DFT results

HLiO₃Y₂ (Immm, No. 71) was studied in DFT (r2SCAN), where its volume equals 10 Å³ per atom.
Within SCAN, FeB-type titanium monosilicide (Pnma, No. 62) (+0.8% (100) biaxial strain) is found to have a volume of 15 Å³ per atom.
Within DFT (r2SCAN), Cu₃Ta₄ (P6/mmm, No. 191) is found to have a volume of 15 Å³ per atom.
ordered PbSe₀.₅S₁.₅ (Fmm2, No. 42) was studied in DFT (r2SCAN), where its volume equals 25 Å³ per atom.